Simulation summary

| formula | symmetry | method | formation enthalpy [eV per atom] |
|---|---|---|---|
| NiAu3 | P4/mmm | r²SCAN | 0.05 |
| Zn3WN4 | P63mc | HSE06 | -0.29 |